Relaxed structures from a DFT study of interstitial O near the interface of Al2SiO5 on GaN(0001)

They can include metastable forms and reference structures, such as a clean host or a free molecule. Learned potentials proposed many of the starting structures, and made any amorphous part.

A periodic cell (Al30Ga75H4N75O77Si15, charge +1, net moment 1 μB), relaxed in HSE06:
276
Lattice="11.4785 0 0 -0.4415 11.47 0 0.5053 -0.5656 23.5528" pbc="T T T"
N 3.571 0.911 0.036
N 0.976 10.122 0.041
N 0.449 1.676 0.059
N 2.683 3.955 0.07
N 8.066 5.555 0.09
N 10.288 7.844 0.059
N 7.207 8.624 0.073
N 9.367 10.871 0.084
N 1.775 7.125 0.174
Ga 8.439 0.719 0.515
Ga 5.363 1.5 0.513
Ga 7.547 3.734 0.546
Ga 10.65 3.011 0.623
Ga 4.495 4.516 0.586
Ga 9.866 6.016 0.618
Ga 6.707 6.83 0.631
Ga 3.792 7.565 0.644
Ga 5.826 9.864 0.567
Ga 2.792 10.548 0.604
Ga 2.232 2.171 0.687
Ga 1.381 5.151 0.72
Ga 8.917 9.08 0.722
Ga -0.349 11.396 0.713
Ga 0.452 8.451 0.839
N 8.456 0.688 2.488
N 5.379 1.451 2.486
N 7.581 3.743 2.511
N 5.82 9.888 2.53
N 2.279 2.199 2.609
N 10.671 2.994 2.573
N 4.492 4.505 2.552
N 1.412 5.29 2.621
N 9.815 6.049 2.576
N 6.706 6.813 2.584
N 3.613 7.566 2.573
N 8.929 9.102 2.639
N 2.736 10.618 2.562
N -0.359 11.389 2.632
N 0.518 8.366 2.715
Ga 6.7 0.193 3.177
Ga 3.631 0.93 3.202
Ga 0.508 1.714 3.245
Ga 8.894 2.471 3.171
Ga 5.821 3.232 3.166
Ga 2.75 3.989 3.224
Ga 11.11 4.768 3.238
Ga 8.031 5.526 3.183
Ga 4.946 6.278 3.205
Ga 7.135 8.602 3.207
Ga 4.066 9.363 3.21
Ga 9.337 10.9 3.231
Ga 1.864 7.071 3.262
Ga 10.225 7.818 3.288
Ga 0.988 10.156 3.293
N 6.71 0.184 5.132
N 8.915 2.467 5.123
N 5.824 3.235 5.119
N 8.038 5.527 5.136
N 4.939 6.292 5.145
N 3.622 0.934 5.154
N 0.527 1.702 5.186
N 2.737 3.99 5.164
N 11.131 4.763 5.169
N 1.862 7.066 5.192
N 10.246 7.83 5.213
N 7.144 8.599 5.155
N 4.06 9.357 5.156
N 0.981 10.139 5.218
N 9.356 10.893 5.171
Ga 11.558 -0.077 5.842
Ga 8.474 0.694 5.791
Ga 5.385 1.459 5.776
Ga 2.3 2.208 5.813
Ga 10.676 2.978 5.79
Ga 7.59 3.739 5.762
Ga 4.506 4.509 5.783
Ga 1.422 5.272 5.802
Ga 9.802 6.035 5.793
Ga 6.705 6.805 5.772
Ga 3.637 7.573 5.809
Ga 0.544 8.349 5.837
Ga 8.907 9.108 5.809
Ga 5.821 9.871 5.798
Ga 2.751 10.629 5.84
N 8.492 0.689 7.736
N 5.38 1.464 7.717
N 10.691 2.976 7.731
N 7.598 3.734 7.71
N 4.5 4.512 7.725
N 1.43 5.276 7.74
N 9.824 6.037 7.724
N 6.702 6.799 7.715
N 3.642 7.569 7.746
N 5.819 9.868 7.745
N 11.559 -0.09 7.796
N 2.3 2.204 7.772
N 0.564 8.362 7.781
N 8.922 9.097 7.752
N 2.748 10.62 7.791
Ga 6.713 0.197 8.336
Ga 8.045 5.533 8.306
Ga 3.641 0.929 8.403
Ga 0.52 1.7 8.391
Ga 8.931 2.475 8.367
Ga 5.823 3.248 8.354
Ga 2.747 4.004 8.383
Ga 11.145 4.757 8.351
Ga 4.943 6.284 8.393
Ga 1.885 7.06 8.383
Ga 10.269 7.825 8.359
Ga 7.148 8.58 8.362
Ga 4.064 9.331 8.438
Ga 9.342 10.869 8.421
Ga 0.988 10.143 8.467
N 8.072 5.545 10.226
N 6.714 0.222 10.255
N 0.509 1.694 10.35
N 8.95 2.489 10.323
N 5.822 3.264 10.295
N 2.737 4.003 10.345
N 11.162 4.749 10.294
N 4.941 6.261 10.344
N 1.896 7.052 10.309
N 10.312 7.809 10.291
N 7.14 8.565 10.297
N 3.649 0.926 10.362
N 4.063 9.302 10.395
N 9.311 10.852 10.394
N 0.984 10.177 10.472
Ga 7.602 3.793 10.847
Ga 9.83 6.037 10.838
Ga 8.444 0.71 10.941
Ga 5.416 1.466 10.92
Ga 2.294 2.204 10.871
Ga 1.425 5.298 10.931
Ga 6.719 6.774 10.881
Ga 0.586 8.327 10.924
Ga 5.846 9.883 10.889
Ga 11.49 -0.066 11.025
Ga 10.701 3.002 10.966
Ga 4.501 4.506 11.007
Ga 8.911 9.011 10.99
Ga 3.637 7.512 11.1
Ga 2.814 10.613 11.106
H 9.028 8.616 12.466
O 6.014 10.339 12.598
O 2.27 2.055 12.736
O 7.591 3.822 12.696
O 9.789 5.655 12.677
O 6.845 6.394 12.664
O 1.014 8.232 12.721
O 8.37 1.073 12.805
O 5.493 1.81 12.783
O 1.159 5.464 12.821
O 11.107 0.363 12.872
O 11.125 3.146 12.867
O 4.179 4.153 12.866
O 3.574 7.041 12.875
O 3.297 10.642 12.883
Al 7.15 2.25 13.399
Al 0.634 1.759 13.49
Al 3.904 2.242 13.547
Al 11.131 4.822 13.466
Al 8.199 5.429 13.491
Al 2.15 6.628 13.747
Al 9.533 0.171 13.844
O 8.18 10.076 13.965
Si 6.497 10.067 14.068
Si 0.606 8.837 14.159
Al 6.374 7.054 14.261
Si 4.302 4.769 14.389
O 10.544 8.879 14.443
Si 2.896 10.87 14.406
O 1.399 10.199 14.482
O 8.149 7.045 14.579
O 5.963 8.654 14.605
O 3.526 0.98 14.748
O 5.537 5.641 14.82
Al 8.882 8.626 14.804
O 8.745 4.524 14.896
O 2.896 5.381 15.021
O 1.2 7.533 15.024
O 0.831 1.662 15.143
O 7.227 2.38 15.071
O 4.213 3.247 15.062
O 6.564 -0.301 15.15
O 11.18 5.271 15.229
O 9.735 0.734 15.424
O 3.619 10.324 15.825
Si 9.763 4.809 16.038
Al 0.111 6.779 16.356
O 8.647 9.2 16.385
Al 3.899 2.222 16.541
Si 6.801 2.42 16.561
Al 5.265 11.006 16.631
Al 1.182 1.081 16.669
O 5.48 1.44 16.812
Al 2.564 4.764 16.785
O 0.832 10.771 16.929
Al 9.507 1.14 17.017
O 1.481 3.39 17.018
O 10.027 3.49 16.953
O 9.746 6.18 16.956
O 6.581 3.852 17.205
O 1.524 6.134 17.248
O 2.833 1.062 17.334
O 11.271 8.225 17.28
Al 2.715 10.712 17.37
O 7.867 1.61 17.556
O 3.923 3.806 17.576
O 4.058 6.81 17.555
O 6.576 10.078 17.746
O 6.794 6.821 17.768
Si 8.181 9.641 17.804
O 11.232 1.398 17.93
Al 11.504 3.249 17.867
Si 0.466 9.501 17.892
Al 2.505 7.357 18.119
O 2.093 9.096 18.061
O 9.404 -0.346 18.207
Al 8.495 6.756 18.241
O 4.277 10.793 18.19
Al 5.459 4.057 18.514
Si 5.379 6.95 18.497
O 8.538 8.45 18.829
Al 5.491 10.084 19.226
O 11.301 10.174 19.182
Al 10.766 0.09 19.27
O 8.824 5.353 19.311
Al 7.482 1.731 19.381
O 11.264 4.055 19.383
O 5.066 8.321 19.37
O 5.338 5.575 19.473
O 9.075 2.576 19.571
O 6.128 2.811 19.613
O 2.088 6.913 19.708
Si 9.664 4.115 19.793
O 7.093 0.051 19.919
O 10.657 0.876 20.9
Si 2.556 6.298 21.042
O 5.32 10.081 21.112
O 2.312 4.718 21.201
O 1.731 -0.39 21.339
O 1.372 2.569 21.317
O 11.545 5.973 21.281
O 2.904 9.005 21.295
O 7.559 1.879 21.364
O 4.559 2.604 21.416
O 9.989 3.807 21.411
O 4.077 6.639 21.435
O 9.341 7.361 21.356
O 6.352 7.49 21.38
O 0.194 8.651 21.416
O 8.004 9.893 21.365
Al 9.361 2.107 21.527
Si 6.183 2.908 21.507
Al 0.371 4.233 21.473
O 6.683 4.439 21.476
Al 5.708 5.86 21.469
Al 4.617 8.448 21.46
Si 6.728 10.852 21.488
Al 7.899 8.184 21.734
Al 0.805 0.979 21.758
Al 2.999 3.197 21.778
Si 10.852 7.309 21.828
Si 1.499 9.55 21.8
O 1.906 6.919 22.499
H 4.029 0.343 22.57
H 8.555 4.997 22.625
H 9.874 10.229 22.62
N 7.153 -0.334 23.278
N 9.429 1.919 23.428
N 6.282 2.695 23.42
N 11.69 4.198 23.482
N 5.482 5.708 23.514
N 4.6 8.728 23.476

A periodic cell (Al30Ga75H4N75O77Si15), relaxed in HSE06:
276
Lattice="11.4785 0 0 -0.4415 11.47 0 0.5053 -0.5656 23.5528" pbc="T T T"
N 3.576 0.913 0.041
N 0.988 10.108 0.044
N 0.461 1.667 0.065
N 2.689 3.958 0.089
N 8.079 5.55 0.086
N 10.301 7.828 0.051
N 7.218 8.621 0.074
N 9.379 10.862 0.081
N 1.858 7.074 0.264
Ga 8.451 0.711 0.501
Ga 5.371 1.499 0.502
Ga 7.565 3.729 0.54
Ga 10.67 3.007 0.628
Ga 4.502 4.524 0.581
Ga 9.88 6.01 0.614
Ga 6.711 6.826 0.632
Ga 3.722 7.553 0.634
Ga 5.836 9.855 0.574
Ga 2.796 10.547 0.608
Ga 2.238 2.184 0.691
Ga 1.399 5.223 0.713
Ga 8.941 9.063 0.709
Ga -0.331 11.379 0.708
Ga 0.511 8.389 0.798
N 8.465 0.682 2.482
N 5.39 1.446 2.482
N 7.593 3.737 2.511
N 5.835 9.885 2.539
N 2.289 2.191 2.617
N 10.681 2.984 2.582
N 4.505 4.501 2.555
N 1.422 5.273 2.645
N 9.826 6.04 2.579
N 6.723 6.807 2.589
N 3.635 7.563 2.599
N 8.942 9.095 2.635
N 2.747 10.612 2.57
N -0.349 11.382 2.632
N 0.53 8.356 2.705
Ga 6.711 0.19 3.173
Ga 3.64 0.923 3.199
Ga 0.519 1.705 3.242
Ga 8.905 2.464 3.166
Ga 5.83 3.229 3.16
Ga 2.756 3.986 3.219
Ga 11.128 4.76 3.237
Ga 8.046 5.52 3.18
Ga 4.957 6.279 3.201
Ga 7.15 8.596 3.201
Ga 4.077 9.35 3.208
Ga 9.348 10.893 3.22
Ga 1.878 7.062 3.255
Ga 10.244 7.812 3.275
Ga 0.995 10.139 3.28
N 6.719 0.182 5.133
N 8.923 2.461 5.125
N 5.834 3.229 5.12
N 8.047 5.521 5.14
N 3.631 0.93 5.157
N 0.535 1.697 5.19
N 2.748 3.983 5.17
N 11.137 4.756 5.176
N 4.951 6.284 5.15
N 1.869 7.061 5.198
N 10.255 7.825 5.21
N 7.154 8.594 5.157
N 4.07 9.355 5.162
N 0.988 10.132 5.215
N 9.363 10.889 5.168
Ga 11.566 -0.084 5.835
Ga 8.482 0.689 5.788
Ga 5.392 1.455 5.774
Ga 2.308 2.204 5.811
Ga 10.683 2.973 5.787
Ga 7.598 3.733 5.76
Ga 4.515 4.504 5.78
Ga 1.431 5.267 5.795
Ga 9.811 6.031 5.788
Ga 6.713 6.799 5.769
Ga 3.646 7.566 5.801
Ga 0.552 8.343 5.83
Ga 8.917 9.103 5.802
Ga 5.831 9.867 5.792
Ga 2.757 10.624 5.833
N 8.497 0.686 7.737
N 5.384 1.461 7.72
N 10.696 2.973 7.735
N 7.603 3.73 7.713
N 4.507 4.508 7.728
N 1.436 5.27 7.74
N 9.829 6.034 7.725
N 6.708 6.796 7.716
N 3.649 7.562 7.743
N 5.827 9.867 7.743
N 11.563 -0.094 7.796
N 2.304 2.2 7.777
N 0.568 8.358 7.781
N 8.928 9.095 7.751
N 2.751 10.616 7.79
Ga 6.717 0.195 8.337
Ga 11.152 4.755 8.35
Ga 8.05 5.53 8.305
Ga 3.644 0.924 8.403
Ga 0.523 1.696 8.389
Ga 8.936 2.471 8.367
Ga 5.827 3.244 8.355
Ga 2.753 4.001 8.382
Ga 4.949 6.279 8.393
Ga 1.891 7.055 8.376
Ga 10.273 7.823 8.356
Ga 7.154 8.578 8.358
Ga 4.071 9.326 8.424
Ga 9.347 10.867 8.422
Ga 0.99 10.139 8.463
N 8.075 5.543 10.227
N 6.714 0.223 10.259
N 8.952 2.487 10.325
N 5.822 3.261 10.3
N 2.743 4.002 10.348
N 11.168 4.751 10.296
N 4.945 6.256 10.348
N 1.9 7.05 10.305
N 10.309 7.809 10.291
N 7.142 8.564 10.293
N 3.645 0.92 10.366
N 0.508 1.691 10.35
N 4.069 9.297 10.376
N 9.311 10.853 10.399
N 0.982 10.174 10.473
Ga 7.603 3.791 10.845
Ga 9.833 6.036 10.838
Ga 8.442 0.711 10.949
Ga 5.41 1.464 10.926
Ga 2.293 2.203 10.872
Ga 1.433 5.298 10.935
Ga 6.722 6.774 10.882
Ga 0.586 8.322 10.917
Ga 5.846 9.88 10.884
Ga 11.489 -0.065 11.034
Ga 10.703 3.003 10.964
Ga 4.504 4.503 11.02
Ga 8.91 9.012 10.992
Ga 3.64 7.517 11.093
Ga 2.816 10.599 11.096
H 9.014 8.622 12.471
O 6.019 10.328 12.594
O 2.25 2.082 12.733
O 7.583 3.827 12.692
O 9.796 5.661 12.68
O 6.858 6.406 12.667
O 0.987 8.199 12.715
O 8.356 1.085 12.814
O 5.47 1.815 12.786
O 1.183 5.455 12.831
O 11.096 0.378 12.882
O 11.116 3.155 12.864
O 4.178 4.154 12.887
O 3.574 7.067 12.868
O 3.317 10.532 12.862
Al 7.126 2.259 13.399
Al 0.626 1.776 13.494
Al 11.145 4.829 13.463
Al 8.204 5.428 13.492
Al 3.88 2.242 13.576
Al 2.162 6.64 13.757
Al 9.519 0.192 13.866
O 8.167 10.095 13.973
Si 0.582 8.825 14.145
Si 6.484 10.075 14.073
Al 6.384 7.049 14.27
Si 4.304 4.767 14.41
O 10.523 8.891 14.43
O 1.375 10.196 14.424
Si 2.891 10.829 14.367
O 8.157 7.045 14.592
O 5.975 8.652 14.615
O 3.474 0.93 14.673
O 5.571 5.612 14.816
Al 8.867 8.641 14.812
O 8.748 4.499 14.883
O 2.952 5.471 15.046
O 1.173 7.534 15.026
O 6.522 -0.285 15.138
O 7.152 2.401 15.068
O 4.139 3.253 15.103
O 0.798 1.713 15.158
O 11.187 5.253 15.229
O 9.726 0.765 15.441
O 3.595 10.299 15.807
Si 9.774 4.764 16.021
Al 0.104 6.762 16.374
O 8.653 9.252 16.378
Al 1.117 0.91 16.586
Si 6.726 2.432 16.562
Al 5.231 11.061 16.628
Al 3.755 2.335 16.67
O 5.377 1.488 16.812
O 0.807 10.652 16.849
O 10.092 3.388 16.863
Al 2.732 4.955 16.881
Al 9.513 1.321 17.004
O 1.672 3.512 16.961
O 9.741 6.119 16.956
O 6.597 3.872 17.214
O 2.748 1.016 17.301
O 1.51 6.191 17.287
O 11.214 8.188 17.313
Al 2.698 10.677 17.35
O 7.81 1.608 17.524
O 3.982 6.627 17.58
Al 11.658 3.249 17.742
O 3.986 3.845 17.685
O 6.774 6.77 17.722
O 6.567 10.122 17.734
Si 8.179 9.692 17.798
O 11.305 1.395 17.877
Si 0.437 9.458 17.9
O 2.074 9.083 18.084
O 9.394 -0.291 18.209
Al 8.479 6.731 18.236
Al 2.493 7.361 18.211
O 4.252 10.801 18.177
Si 5.367 6.898 18.471
Al 5.53 4.066 18.567
O 8.495 8.448 18.786
Al 10.772 0.129 19.242
O 11.296 4.042 19.231
O 5.017 8.299 19.228
Al 5.469 10.054 19.198
O 11.298 10.201 19.156
O 8.838 5.309 19.283
Al 7.516 1.722 19.375
O 9.126 2.537 19.48
O 5.38 5.582 19.506
O 6.172 2.809 19.631
Si 9.736 4.08 19.716
O 2.083 6.921 19.784
O 7.076 0.066 19.932
O 10.68 0.876 20.891
Si 2.537 6.333 21.144
O 5.349 10.028 21.072
O 2.311 4.735 21.246
O 11.448 5.921 21.219
O 1.714 -0.407 21.345
O 7.613 1.92 21.349
O 1.397 2.571 21.326
O 10.059 3.751 21.335
O 2.94 9.072 21.282
O 4.584 2.642 21.415
O 9.347 7.394 21.35
O 6.344 7.52 21.362
O 0.219 8.624 21.399
O 8.025 9.897 21.355
Al 9.401 2.091 21.524
Si 6.217 2.926 21.509
Al 0.4 4.245 21.535
O 6.699 4.462 21.488
Al 5.713 5.881 21.498
O 4.086 6.659 21.461
Al 4.6 8.457 21.549
Si 6.734 10.832 21.472
Al 7.902 8.19 21.735
Al 0.825 0.98 21.76
Al 3.018 3.217 21.797
Si 10.865 7.281 21.811
Si 1.513 9.534 21.803
O 1.867 6.924 22.523
H 4.023 0.339 22.576
H 8.561 4.999 22.62
H 9.893 10.218 22.616
N 7.158 -0.337 23.26
N 9.449 1.913 23.428
N 6.3 2.694 23.417
N 11.697 4.184 23.503
N 5.493 5.723 23.53
N 4.617 8.739 23.505

A periodic cell (Al30Ga75H4N75O77Si15, charge -1, net moment 1 μB), relaxed in HSE06:
276
Lattice="11.4785 0 0 -0.4415 11.47 0 0.5053 -0.5656 23.5528" pbc="T T T"
N 0.431 1.686 0.045
N 11.125 4.757 0.016
N 0.974 10.173 0.044
N 3.558 0.94 0.062
N 8.024 5.58 0.111
N 10.248 7.866 0.089
N 7.2 8.675 0.107
N 9.353 10.897 0.116
Ga 3.641 7.57 0.542
Ga 8.397 0.711 0.568
Ga 5.346 1.483 0.585
Ga 2.224 2.252 0.624
Ga 10.631 3.009 0.638
Ga 7.524 3.748 0.559
Ga 4.454 4.525 0.553
Ga 1.4 5.301 0.571
Ga 9.832 6.035 0.631
Ga 6.669 6.88 0.634
Ga 5.808 9.895 0.603
Ga 2.796 10.576 0.59
Ga 0.546 8.374 0.652
Ga 8.916 9.109 0.745
Ga -0.353 11.41 0.718
N 8.446 0.702 2.535
N 5.368 1.468 2.542
N 7.57 3.759 2.525
N 4.483 4.519 2.536
N 1.41 5.316 2.547
N 3.601 7.586 2.533
N 2.267 2.226 2.575
N 10.658 2.994 2.588
N 9.799 6.064 2.586
N 6.701 6.837 2.592
N 0.541 8.358 2.587
N 5.816 9.905 2.572
N 2.737 10.641 2.559
N -0.363 11.403 2.636
N 8.93 9.126 2.662
Ga 6.689 0.206 3.206
Ga 3.604 0.955 3.194
Ga 0.514 1.729 3.228
Ga 8.886 2.489 3.182
Ga 5.804 3.258 3.17
Ga 2.725 4.02 3.172
Ga 11.128 4.786 3.185
Ga 8.021 5.547 3.178
Ga 4.924 6.306 3.159
Ga 1.864 7.078 3.206
Ga 10.256 7.839 3.23
Ga 7.134 8.621 3.209
Ga 4.055 9.364 3.186
Ga 0.986 10.14 3.228
Ga 9.339 10.921 3.239
N 8.911 2.487 5.135
N 5.821 3.258 5.127
N 2.732 4.011 5.133
N 11.136 4.779 5.137
N 8.036 5.545 5.135
N 4.933 6.312 5.122
N 4.057 9.377 5.148
N 6.709 0.208 5.16
N 3.613 0.961 5.154
N 0.531 1.72 5.179
N 1.859 7.084 5.155
N 10.26 7.853 5.174
N 7.147 8.62 5.16
N 0.979 10.149 5.175
N 9.359 10.918 5.181
Ga 6.699 6.823 5.747
Ga 11.57 -0.06 5.822
Ga 8.476 0.716 5.798
Ga 5.376 1.483 5.776
Ga 2.298 2.239 5.804
Ga 10.68 2.999 5.768
Ga 7.587 3.759 5.76
Ga 4.494 4.532 5.76
Ga 1.423 5.293 5.767
Ga 9.811 6.056 5.752
Ga 3.63 7.591 5.779
Ga 0.552 8.367 5.801
Ga 8.917 9.124 5.785
Ga 5.818 9.888 5.787
Ga 2.744 10.649 5.811
N 8.499 0.713 7.746
N 5.382 1.488 7.724
N 10.695 2.992 7.715
N 7.601 3.751 7.71
N 4.495 4.529 7.71
N 1.434 5.296 7.711
N 9.833 6.061 7.693
N 6.706 6.822 7.691
N 3.641 7.592 7.724
N 0.573 8.391 7.747
N 8.931 9.122 7.734
N 5.827 9.893 7.737
N 11.571 -0.065 7.786
N 2.303 2.235 7.772
N 2.748 10.653 7.772
Ga 6.717 0.22 8.335
Ga 11.152 4.773 8.322
Ga 8.051 5.556 8.277
Ga 10.283 7.852 8.32
Ga 7.157 8.6 8.339
Ga 3.64 0.959 8.405
Ga 0.526 1.727 8.391
Ga 8.942 2.5 8.371
Ga 5.822 3.275 8.352
Ga 2.744 4.034 8.39
Ga 4.948 6.302 8.358
Ga 1.879 7.078 8.354
Ga 4.067 9.363 8.401
Ga 9.357 10.892 8.412
Ga 0.995 10.166 8.452
N 8.081 5.567 10.194
N 10.331 7.846 10.246
N 6.727 0.245 10.261
N 8.967 2.512 10.334
N 5.828 3.295 10.296
N 11.164 4.759 10.254
N 4.957 6.278 10.298
N 1.883 7.073 10.276
N 7.158 8.586 10.276
N 3.658 0.961 10.373
N 0.52 1.724 10.353
N 2.729 4.04 10.36
N 4.077 9.348 10.352
N 9.333 10.881 10.39
N 0.999 10.205 10.459
Ga 7.613 3.821 10.836
Ga 9.852 6.069 10.774
Ga 8.461 0.732 10.939
Ga 5.434 1.498 10.924
Ga 2.298 2.238 10.902
Ga 6.727 6.793 10.853
Ga 0.595 8.356 10.918
Ga 5.86 9.899 10.874
Ga 11.513 -0.032 11.032
Ga 10.723 3.036 10.999
Ga 4.501 4.544 11.021
Ga 1.392 5.329 10.957
Ga 3.646 7.551 10.997
Ga 8.933 9.031 10.963
Ga 2.826 10.638 11.1
H 9.1 8.655 12.438
O 9.811 5.76 12.584
O 6.863 6.391 12.629
O 6.066 10.293 12.595
O 7.64 3.833 12.693
O 3.601 7.109 12.74
O 1.037 8.295 12.714
O 8.399 1.049 12.822
O 5.55 1.815 12.793
O 2.288 2.057 12.77
O 1.036 5.54 12.813
O 11.148 0.38 12.891
O 11.163 3.175 12.895
O 4.226 4.134 12.86
O 3.307 10.637 12.879
Al 7.202 2.262 13.413
Al 8.267 5.45 13.423
Al 3.949 2.295 13.537
Al 0.656 1.791 13.574
Al 11.001 4.857 13.582
Al 2.204 6.648 13.632
Al 9.569 0.1 13.817
O 8.229 9.991 13.975
Si 6.546 10.008 14.064
Al 6.383 6.998 14.246
Si 0.669 8.862 14.18
Si 4.246 4.801 14.413
Si 2.922 10.881 14.406
O 10.607 8.836 14.478
O 1.398 10.268 14.501
O 9.275 4.515 14.606
O 8.169 6.963 14.559
O 5.999 8.604 14.603
O 3.635 0.987 14.733
O 2.876 5.501 14.798
O 5.561 5.594 14.81
Al 8.949 8.529 14.832
O 1.426 7.616 15.005
O 6.616 -0.349 15.143
O 7.316 2.506 15.084
O 4.204 3.269 15.069
O 0.89 1.68 15.239
O 9.773 0.609 15.409
O 11.324 5.398 15.424
O 3.628 10.281 15.809
Si 9.838 4.855 16.075
Al 0.709 6.661 16.348
Al 3.983 2.112 16.438
O 8.678 9.09 16.41
Si 6.873 2.392 16.573
Al 5.278 10.912 16.612
Al 1.215 1.15 16.819
O 5.575 1.374 16.762
O 10.007 3.471 16.881
Al 9.474 0.796 17.021
O 9.325 6.032 16.994
O 0.838 10.721 17.059
O 11.47 7.996 17.249
O 2.92 0.97 17.267
O 6.645 3.761 17.345
Al 2.715 10.624 17.387
O 7.939 1.534 17.531
O 1.353 3.006 17.529
O 4.021 3.565 17.648
O 1.655 5.864 17.633
O 6.518 9.93 17.687
O 6.656 6.816 17.762
Si 8.1 9.457 17.811
O 3.969 6.813 17.861
Si 0.477 9.358 17.921
O 11.034 1.215 18.008
Al 11.201 3.052 18.027
Al 2.445 4.278 18.047
O 2.099 9.013 18.199
O 4.282 10.737 18.176
O 8.874 10.916 18.246
Al 8.315 6.613 18.303
Al 5.492 3.991 18.639
Al 2.459 7.264 18.559
Si 5.348 6.95 18.651
O 8.424 8.31 18.873
O 11.157 9.924 19.177
Al 10.663 -0.132 19.344
Al 7.434 1.643 19.304
Al 5.497 10.094 19.255
O 11.046 4.067 19.404
O 8.614 5.329 19.519
O 5.103 8.35 19.519
O 5.448 5.546 19.58
O 8.913 2.556 19.726
O 6.118 2.701 19.718
O 3.023 3.976 19.744
O 7.077 -0.012 19.76
Si 9.51 4.117 19.949
O 1.97 6.953 20.159
O 10.592 0.787 20.912
O 5.322 10.207 21.168
O 1.653 -0.392 21.267
O 1.254 2.603 21.307
O 11.33 5.937 21.4
O 6.377 7.488 21.445
O 9.314 7.575 21.355
O 2.931 9.048 21.383
O 7.975 10.06 21.398
Si 7.152 -0.391 21.509
O 7.451 1.493 21.479
O 4.499 2.376 21.491
Al 2.969 3.25 21.529
O 9.902 3.727 21.519
O 6.588 4.307 21.543
O 2.095 4.831 21.526
Al 5.713 5.839 21.533
O 4.091 6.669 21.487
Al 4.663 8.504 21.506
O 0.272 8.589 21.5
Al 9.304 1.998 21.568
Si 6.082 2.77 21.58
Al 0.282 4.246 21.637
Si 2.488 6.423 21.574
Al 0.765 0.994 21.748
Al 7.857 8.329 21.768
Si 1.51 9.591 21.822
Si 10.78 7.34 21.871
H 4.078 0.411 22.596
H 8.526 5.01 22.648
H 9.831 10.272 22.652
N 7.128 -0.341 23.385
N 2.297 6.588 23.384
N 9.391 1.9 23.464
N 6.263 2.66 23.457
N 3.174 3.435 23.518
N 5.464 5.728 23.54
N 4.613 8.761 23.503
